r2SCAN meta-GGA gives BaCaRh4P4 (space group P4/mmm) a net magnetization of 0.00 Bohr magnetons per atom.
DFT (PBE) gives V5K3O10 (space group P1, no. 1) a maximum on-site magnetic moment of 1.04 μB, a saturation magnetization of 0.10 T and an unsigned degree of spin polarisation at E_F of 100 %.
r2SCAN+U predicts that MnSeO3 (space group Cc) has an E_f of -1.36 eV atom⁻¹. When MnSeO3 (amorphous) is measured, the formation enthalpy is -165.9 kcal/mol (298 K, solution calorimetry).
r2SCAN+U predicts that Sn2SiO4 (space group C2/c, no. 15) has a volume of 19.1 Å³/atom.
r2SCAN+rVV10 gives ZnGd2Sb4 (space group P-4m2, no. 115) an E_f of -0.80 eV atom⁻¹.
r2SCAN meta-GGA gives KTiO4B (space group P3, no. 143) a net magnetization of 0.00 Bohr magnetons per atom.
r2SCAN+D4 predicts that tetragonal platinum(II) sulfide has a net magnetization of 0.00 Bohr magnetons per atom.
r2SCAN+U fit to orders gives schafarzikite-type CoAs2O4 (transition: Néel) a Néel temperature in the mean-field approximation from a fit to the energies of magnetic configurations of 80 K, a Weiss constant from a fit to ordered spin states of 37 K, a magnon band width W_mag (fit to spin configurations) of 24 meV and a spin-wave speed c from a spin model fitted to the energies of magnetic orderings of 2.9 km s⁻¹.